First-principles data

Q: What does r2SCAN give for molybdenum substituted for nickel at the (101) twin boundary in MnP-structured NiSi (Ni substitutional site, 1.7 Å off the boundary plane, 1 solute/1.01 nm²) (remark: not checked against measurements)?
A: The impurity segregation energy with respect to a substitutional lattice site in bulk NiSi (negative if bound) is 0.21 eV.